Simulation summary

a vacuum-separated ZrO2 (111) slab containing 5 cation planes and constructed from the non-centrosymmetric orthorhombic structure (space group Pca2_1) (c as the polar axis, uptake of 1 H2O per surface in a 46 Å² cell) was studied in LDA on r2SCAN+rVV10 geometries (remark: not checked against measurements), where its energy of the crystal that it was cut from relative to the bulk monoclinic (P21/c) phase equals 40.1 meV per cation. Within LDA on r2SCAN+rVV10 geometries, a vacuum-separated HfO2 (111) slab containing 5 cation planes and constructed from the non-centrosymmetric orthorhombic structure (space group Pca2_1) (c as the polar axis, uptake of 3 HCl per surface in a 45 Å² cell) (remark: not checked against measurements) is found to have an energy of the crystal that it was cut from relative to the bulk monoclinic (P21/c) phase of 48.6 meV per cation.